First-principles data

intermetallic ZnBi (001) [Pbca, No. 61] (film thickness 4.1 Å) was studied in DFT-PBEsol, where its specific surface energy equals 0.34 J m-2.
intermetallic BaCaMg8Y2 [P3m1, No. 156] was studied in WC, where its D(E) averaged from about 0.4 eV below to about 0.4 eV above EF equals 0.879 states/eV per atom and its alloy formation enthalpy from the P-6m2 parent compounds CaMg4Y and BaMg4Y equals 2.667 meV atom⁻¹.
Within DFT-PBEsol, a neutral In vacancy in InGaO3 [R3c] (40-atom cell) is found to have a total spin moment per cell of 2.998 μB and a largest local spin magnetic moment μ_spin of 0.385 μB.
Within DFT-PBE, the (10-10) surface of wurtzite AlN [P63mc] (8.1 Å film) is found to have a specific surface energy of 2.09 J m-2.
HfSbCl [P3m1, No. 156] was studied in PBE+D3(BJ), where its formation enthalpy equals -0.88 eV/atom.
Within PBEsol+D3(BJ), chalcopyrite SnMgAs2 is found to have a calculated largest eigenvalue gap in the neighborhood of the Fermi level of 0.437 eV and a calculated energy gap between occupied and unoccupied states of 0.437 eV.
Within DFT-PBE, zinc-blende indium nitride is found to have a unit-cell edge length a of 5.054 Å, a D_calc of 6.629 g/cm³, a mean NN distance of 2.188 Å and a smallest interatomic separation of 2.188 Å. Experiment gives InN (F-43m) a = 4.98 Å (3C, 298 K) and a density of 6.97 g/cm³ (cubic, X-ray).
Within DFT (LDA), a sheet of epsilon-InSe [P-6m2] (1 layer) (remark: doubtful: it includes the strain energy of another functional's geometry) is found to have a formation enthalpy of -0.43 eV/atom.
Within DFT-PBE, the (110) surface of AgO4I [I-42m] (14.7 Å film) is found to have a CBM depth below vacuum of 6.53 eV.
Li2CoTiO4 (lithium cobalt titanium oxide) [C2/m, No. 12] was studied in CHGNet 0.3.0 (machine-learned potential), where its Hill-averaged shear modulus GH equals 27.72 GPa, its modulus of elasticity (Hill average) equals 75.07 GPa, its ν_VRH equals 0.354, its polycrystalline longitudinal sound velocity equals 5.476 km/s, its transverse wave speed cT in a polycrystalline solid equals 2.602 km/s and its elastic Debye temperature θD equals 413.5 K.
Within PW91, chalcostibite copper antimony disulfide (100) (film thickness 9.2 Å) is found to have a CBM depth below vacuum of 4.19 eV. Measurements on CuSbS2 (Pnma) find an electron affinity of 3.43 eV (XPS).
SrPtAs [P63/mmc] was studied in DFT-PBE, where its formation enthalpy equals -1.01 eV/atom.
Within PBEsol+D4, a (10-10) film of MgTe (about 7 Å thick) is found to have an ionization potential of 5.71 eV.
Within SCAN, InAlGa2O6 (indium aluminum gallium oxide) [R3, No. 146] (remark: doubtful) is found to have a hole effective mass mh* harmonically averaged over directions of 1.637 m0.
C_N (site 3 of 8) in YAl3N4 (yttrium aluminum nitride) [Cm, No. 8] (6.25% C substitution) was studied in DFT (LDA), where its total spin moment per cell equals 1 μB and its largest local spin magnetic moment μ_spin equals 0.625 μB.
Within rev-vdW-DF2, a two-dimensional structure of boron nitride [P-6m2, No. 187] (thickness of 4 layers) is found to have a hole effective mass mh* harmonically averaged over directions of 0.934 m0.